Simulation summary

transition-state theory on HSE06-D3(BJ)//r2SCAN+rVV10 predicts that the reaction O-H* + HfCl4 → O-HfCl3* + HCl at a full inhibitor layer of butanethiol (bound by BuSH + NH2* → C4H9S* + NH3; 3.8 per nm²) on aminated monoclinic HfO2(001), with 3.8 bridging NH2 and 3.8 bridging OH per nm² (1.06 nm² cell, gas at 10 Pa) (remark: not checked against measurements; from a constrained structure, not a true saddle; the slab has a lower form; the top is only an upper limit; the top may be a constrained point on the way into the layer; with estimated vibrations) has a log10 of the first-order rate constant for reaction of the adsorbed species, in s⁻¹, at 250 °C of 7.7 and a log10 of the fraction of impinging molecules that react at 250 °C of -5.6.
optB88-vdW//r2SCAN+rVV10 gives the reaction F* + MoO2Cl2 → MoO2FCl2* (bound by one of its O in the place of that F) on TiN(111) surface with 1 ML of F at the lattice positions of the next N layer (0.93 nm² cell) (remark: r2SCAN+rVV10 missed its lab check on barriers; a higher saddle may lie on the way; the saddle may be that of another motion) an E_TS − E(separated reactants) of -0.28 eV.
r2SCAN+rVV10 gives the reaction AlHMe2 → AlHMe* + Me* (AlHMe2 = hydridodimethylaluminium) at a full inhibitor layer of butanethiol (bound by BuSH → C4H9S* + ½ H2; 6.1 per nm²) on bare Cu(111) surface (1.48 nm² cell) (remark: not checked against measurements; from a constrained structure, not a true saddle; the inhibitors move aside, over an unknown barrier; the top may be a constrained point on the way into the layer) an E_TS − E(separated reactants) of 1.51 eV and a ΔE_TS, inhibited minus uninhibited surface, each at its best site of 2.84 eV.
transition-state theory on optB88-vdW//r2SCAN+rVV10 gives H2O adsorbed on a full inhibitor layer of trimethoxy(phenyl)silane (bound by SiPh(OMe)3 + H* → SiC8H11O2* + CH4O; 2.1 per nm²) on a-SiO2 (4.1 OH/nm²) (1.45 nm² cell) (remark: r2SCAN+rVV10 missed its lab check on layers' densities and losses; one patch of a glass that a learned potential made; the slab has a lower form) a k_B T² d ln k_des/dT for molecular desorption at 250 °C of 0.64 eV, a log10(k_des/s⁻¹) for molecular desorption at 150 °C of 8.9, a log10(k_des/s⁻¹) for molecular desorption at 250 °C of 10.3, a log10(k_des/s⁻¹) for molecular desorption at 350 °C of 11.3 and a log10(k_des/s⁻¹) for molecular desorption at 450 °C of 12.0.
rev-vdW-DF2//r2SCAN+rVV10 gives the reaction Ru(acac)2(CO)2 → Ru(acac)2(CO)* + CO* (Ru(acac)2(CO)2 = bis(acetylacetonato)dicarbonylruthenium) at a full inhibitor layer of acetic acid (bound by AcOH → C2H3O2* + ½ H2; 7.6 per nm²), less one molecule per cell, on bare Ru(0001) surface (1.57 nm² cell) (remark: not checked against measurements; a higher saddle may lie on the way; from a constrained structure, not a true saddle; the inhibitors move aside, over an unknown barrier; the top may be a constrained point on the way into the layer) an E_TS − E(separated reactants) of 1.74 eV and a ΔE_TS, inhibited minus uninhibited surface, each at its best site of 4.73 eV.
transition-state theory on r2SCAN+rVV10 predicts that the reaction Hf(NO3)4 → HfN4O12* (with its ring open) at a full inhibitor layer of aniline (bound by aniline → C6H6N* + ½ H2; 2.7 per nm²), less one molecule per cell, on bare W(110) surface (1.48 nm² cell, gas at 10 Pa) (remark: not checked against measurements; an upper limit; with estimated vibrations) has a log10 of the fraction of impinging molecules that react at 250 °C of 0.0.